Simulation summary

Task: estimate the HSE06+D3(BJ)//r²SCAN+rVV10 result for Au2 adsorbed on single-layer 1T-PtSe2 (without surface reaction) (remark: the same calculation in r2SCAN+rVV10 missed its lab check).
Answer: energy of the heaped or upright form less the flat-lying form 0.02 eV

Task: estimate the RPBE//rev-vdW-DF2 result for the reaction CH2CH(CH2)O* → CH2CHCH2* + O* on Ir(100).
Answer: activation barrier from the adsorbed reactant 0.59 eV

Q: What does a mean-field microkinetic model on r²SCAN+rVV10//rev-vdW-DF2 (worse than guessing on published processes) give for thermal ALD of nickel on Ni(111) with Ni(CO)4 as the precursor, followed by HI and then H2 (doses: 10 Pa for 2 s then 100 Pa for 10 s then 100 Pa for 10 s, with 5 s purges) (remark: this model missed its lab check; the model has no sink for the precursor's carbon, so any that stays limits growth; unlimited, CVD-like growth from an endless supply of gas, with solid C favoured)?
A: The net Ni growth per cycle (100 °C) is 1.3 atoms/nm², the net Ni growth per cycle (200 °C) is 870 atoms/nm² and the net Ni growth per cycle (300 °C) is 64000 atoms/nm².

Q: What does r2SCAN give for an O atom (bonded to 3 Ga at 1.85 to 2.02 Å) in a-Ga2O3 (quenched, defect-free, sample ID 5) (remark: such values missed their lab check; a learned potential made the glass)?
A: The quadrupole coupling C_Q of ¹⁷O is 6.05 MHz and the field-gradient asymmetry η is 0.27.

Q: What does HSE06 (partly with r²SCAN force constants) + T-matrix give for an In-on-Ge substitution in zinc-blende Ge0.5Si0.5 [F-43m] (ordered structure, -1 charge state) (remark: not checked against measurements; the real, disordered material conducts heat much less well)?
A: The lowest resonant phonon-scattering frequency (sharp or broad, from the scattering phase shifts) is 2.4 THz.

Q: What does r²SCAN ΔSCF on r²SCAN+rVV10 geometries give for a C atom (in C6H16HfN2; bonded to 2 H, N and C; one of 2 alike) of the adsorbed product of the step O-H* + O-Hf(NEtMe)3* → (O)2Hf(NEtMe)2* + HNEtMe (earlier: Hf(NEtMe)4 binds at O-H and loses NEtMe as HNEtMe) on amorphous InGaZnO4 with 6.9 OH per nm² (coverage 0.86 per nm²) (remark: not checked against measurements; one small patch, and a learned potential made the glass; the surface is metastable, as it has a lower form; the product may have lower forms)?
A: The core-level C 1s binding-energy shift (relative to C bonded to 2 H, N and C in gaseous Hf(NEtMe)4) is -0.22 eV, the initial-state part of the C 1s shift (relative to C bonded to 2 H, N and C in gaseous Hf(NEtMe)4) is 0.74 eV and the final-state (screening) part of the C 1s shift (relative to C bonded to 2 H, N and C in gaseous Hf(NEtMe)4) is -0.96 eV.

Task: estimate the PBEsol result for Ho-doped antipolar orthorhombic Pbca HfO2 with 18.8% Ho on the cation sites and 4.69% charge-compensating O vacancies on the O sites (fully relaxed, single Hf26Ho6O61 SQS) (remark: not checked against measurements; the polar phase is strongly distorted; a more distorted form of the stress-free antipolar phase is lower).
Answer: energy relative to the polar Pca21 phase 2.7 meV per formula unit

Q: What does PBEsol ΔSCF on r²SCAN+rVV10 geometries give for a Xe atom (bonded to La of the surface) of reacted XeF2 (split into Xe (on La) and 2 × F (on La)) on clean (0001) surface of hexagonal La2O3 (coverage = 0.83/nm2) (remark: its lab check passed, but had no case like this; other products may be lower; a little less sure, as it converged slowly)?
A: The core-level Xe 3d5/2 binding energy (from the vacuum level of the adsorbate-free surface, calibrated to one measured line) is 675.95 eV.

Task: estimate the RPBE//r²SCAN+rVV10 result for the etch step *ZrF + HF(g) → *ZrF-F + H (on 1 O), where F is shared with Zr (HF splitting its H-F bond; once the site has reacted with 1 HF) on bare monoclinic ZrO2(001) (1.07 nm² cell) (remark: not checked against measurements; the surface is metastable, as it has a lower form).
Answer: adsorption energy before reaction (negative if bound) -0.25 eV and reaction energy (from the separated reactants to the product) -1.63 eV

Task: estimate the r²SCAN+rVV10 result for fluorinated bixbyite Y2O3(111), with 3.1 bridging F per nm², after adsorbing 0.5 HF per nm² (1.94 nm² cell).
Answer: shift of the vacuum level from the unmodified surface (against the potential deep in the slab) -0.31 eV

Task: estimate the r2SCAN result for the complex formed by a C antisite on the Si site and a vacant Si site in 4H-silicon carbide [P63mc] (lowest-energy configuration for each charge state) (remark: the spin is unsure; not checked against measurements).
Answer: relaxation volume (charge 0) -6.7 Å³, slope of the formation energy with tensile biaxial strain in the (001) plane (charge 0) 178 meV/%, slope of the formation energy with tensile strain under uniaxial stress along [100] (charge 0, minimum over orientations) 52 meV/% and slope of the formation energy with tensile strain under uniaxial stress along [100] (charge 0, maximum over orientations) 81 meV/%

Task: estimate the RPBE//rev-vdW-DF2 result for the reaction Ru(cymene)(chd)* + O* → Ru(cyclo[CH2CHCHCHCHCH])(cymene)* + OH* on Ru(0001) precovered with 5.0 O per nm² (1.59 nm² cell, chd: 1,3-cyclohexadiene, cymene: p-cymene) (remark: the clean surface's cell may differ in width).
Answer: energy of the transition state less that on the clean surface, both relative to the gas 0.02 eV

Q: What does r2SCAN give for an O atom (bonded to 1 Ga and 3 Zn; 3.91 Å from the defect) at interstitial H (charge +1; as a hydroxyl; nearest metals Zn at 2.3 Å, Ga at 2.4 Å, Zn at 2.5 Å, Ga at 2.7 Å and Ga at 3.2 Å) in amorphous ternary oxide containing gallium and zinc in a mole ratio of 2 to 1 (remark: not checked against measurements; a learned potential made the glass; includes a lasting rearrangement of the glass; without the cell's charged background, about 0.2 eV higher per unit of positive charge; with the core hole its sign may differ)?
A: The initial-state O 1s binding-energy shift (relative to its element's mean in the defect-free film) is 0.89 eV and the initial-state O 1s binding-energy shift (relative to the same atom without the defect) is 0.16 eV.

Task: estimate the ωB97M-V/SMD//B3LYP-D4 result for the HF-induced splitting of the Si–N bond in a water-solvated silicon nitride cluster (SiF3-N(SiH3)2) (associative pathway, 2 additional explicit waters, etchant concentration 1 mol/L) (remark: this method missed its lab check).
Answer: Gibbs energy of the third intermediate relative to the separated reactants (adduct, 25 °C) -27.6 kJ/mol and Gibbs energy of the product complex relative to the separated reactants (25 °C) -31.6 kJ/mol

Q: What does r²SCAN+rVV10 on rescaled r²SCAN geometries give for He diffusing interstitially in tetragonal RuO2 (ruthenium dioxide) [P42/mnm] (remark: not checked against measurements; run without spin, though r2SCAN would give the crystal moments)?
A: The migration barrier for diffusion along [001] (without zero-point energy) is 0.09 eV and the migration barrier for diffusion along [001] (with zero-point energy from r2SCAN) is 0.08 eV.

Task: estimate the transition-state theory on HSE06-D3(BJ)//r²SCAN+rVV10 result for the ligand transfer F* + SnCl4 → Cl* + SnFCl3, which hands Cl to a top Al atom (originally bonded to 3 O and 3 F) on fluorinated α-Al2O3(0001) with 15.3×10¹⁴ F/cm² (1.37 nm² slab cell) (remark: r2SCAN+rVV10 missed its lab check on barriers; a lower path may exist; a surface atom is also pulled from its site; the products lie above the transition state).
Answer: log10 of the rate of crossing the barrier in s⁻¹ (from the gas at 1 Torr, per free site, 150 °C) -26.4, log10 of the rate of crossing the barrier in s⁻¹ (from the gas at 1 Torr, per free site, 250 °C) -21.0, log10 of the rate of crossing the barrier in s⁻¹ (from the gas at 1 Torr, per free site, 350 °C) -17.3, log10 of the rate constant of crossing the barrier in s⁻¹ (from the adsorbed state, 150 °C) -20.5, log10 of the rate constant of crossing the barrier in s⁻¹ (from the adsorbed state, 250 °C) -14.1 and log10 of the rate constant of crossing the barrier in s⁻¹ (from the adsorbed state, 350 °C) -9.8

Q: What does PBEsol give for rock-salt ZnO with 1 Be for Zn in 16 formula units (stress-free, space group R3m, pseudocubic axes a ≤ b ≤ c, single domain at 0 K and fixed strain) (remark: not checked against measurements; the gap is narrow, which makes responses unsure)?
A: The permittivity between fields of ±1 MV/cm (along c) is 25.9, the polarization induced by 1 MV/cm (along c, in the stiffer sense) is 2.19 μC/cm², the energy density stored at 1 MV/cm (along c, in the stiffer sense) is 1.09 J/cm³, the polarization induced by 1 MV/cm (along c, in the softer sense) is 2.22 μC/cm² and the energy density stored at 1 MV/cm (along c, in the softer sense) is 1.12 J/cm³.

Q: What does r2SCAN give for As on Al's site at the As core of the perfect 60° dislocation in AlAs [F-43m] (Burgers vector 1/2⟨110⟩, line along ⟨110⟩, glide plane (111), core structure: glide set, with a 5/7 ring and a single period, one defect per 16.1 Å of line) (remark: not checked against measurements)?
A: The transition level above the bulk valence band (+2/+1, in the bulk) is 0.39 eV and the transition level above the bulk valence band (+1/0, in the bulk) is 0.87 eV.

Q: What does HSE06 on r²SCAN+rVV10 geometries give for calcium-doped Hf0.5Zr0.5O2 in the polar Pca2_1 phase, Ca on 6.25% of cation sites with compensating V_O on 3.12% of O sites ((111) epitaxial film, biaxial strain of +2%, alloy modelled by one Hf15Zr15Ca2O62 SQS, spatially uniform switching via a tetragonal structure) (remark: not checked against measurements; the tetragonal structure is distorted; the reversed state isn't stable)?
A: The barrier to reach the tetragonal phase is 6.0 meV per formula unit.

Task: estimate the ωB97M-V/C-PCM//B3LYP-D4 result for SiH3-H Si-H oxidation by H2O2 with HCl, aqueous (one-step oxidation mechanism, with 3 additional explicit waters, etchant as a preformed complex at 1 M) (remark: this method missed its lab check; the change with temperature is unreliable; another saddle is lower in this method).
Answer: log10 of the Eyring rate per bond in s⁻¹ (80 °C, 1 mol/L of preassociated etchant) -10.7

Q: What does optB88-vdW//rev-vdW-DF2 give for the reaction Cu(hfac)(cod)* + H* → Cu(cod)* + Hhfac* on Al-terminated θ-CuAl2(001) precovered with 13.7 H per nm² (1.83 nm² cell, Hhfac: hexafluoroacetylacetone (enol), cod: 1,5-cyclooctadiene, hfac: hexafluoroacetylacetonate) (remark: the same calculation in rev-vdW-DF2 missed its lab check on clean surfaces' barriers; the surface itself rearranges; the layer rearranges into a higher form than its reference, and a lower one may exist; an adsorbed state may be short-lived; it may split as it lands; may include a further rebuilding of the surface; only an estimate, as no saddle converged)?
A: The activation barrier from the separately adsorbed reactants is 2.30 eV.

Q: What does LAK on r²SCAN geometries give for an In atom (bonded to 5 O; 3.89 Å from the defect) at an O vacancy (charge 0; the missing O was bonded to 2 In and 1 Ga; nearest metals In at 1.5 Å, In at 2.0 Å, Ga at 2.1 Å, Ga at 3.2 Å and Zn at 3.4 Å) in non-crystalline In–Ga–Zn oxide with [In]:[Ga]:[Zn] = 2:1:2 (remark: such values missed their lab check, which had only other elements; a learned potential made the glass)?
A: The quadrupole coupling C_Q of ¹¹⁵In is -193 MHz.

Task: estimate the PBE0-D3(BJ) on r²SCAN+rVV10 geometries result for the reaction Sn-O + H2O → Sn-OH + H-O of one molecule with one Sn-O bond in SnO2 (amorphous) (local geometry of one bond selected for a low transition state: length 2.05 Å, Sn–O–Sn angles involving it 106° and 126°, 5 O nearest neighbours at the attacked Sn, 3 Sn at the leaving O) (remark: a learned potential made the glass).
Answer: theoretical gap of the cell at Γ (before the molecule comes) 3.08 eV and theoretical gap of the cell at Γ (with the molecule beside it, before it reacts) 3.18 eV

Task: estimate the HSE06 on r²SCAN+rVV10 geometries result for polar orthorhombic (Pca21) HfO2 with Gd on 6.25% of the cation sites and compensating vacancies on 1.56% of the O sites ((001) film at -2% biaxial strain, one quasi-random Hf30Gd2O63 cell, lowest unconstrained path found for polarization reversal in 32 formula units) (remark: not checked against measurements; the path passes a structure below both polar states).
Answer: switching barrier 30.9 meV per formula unit